Computed values

HSE06 run on BaSrTi2Sn4O12 in I4mm, (001)-plane biaxial strain: +1% finished: calculated direct band gap = 3.131 eV
TPSS run on Mo2CrSi6 in C222 (remark: doubtful: the gap is so narrow that the bands may be crossed or inverted) finished: calculated direct band gap = 0.360 eV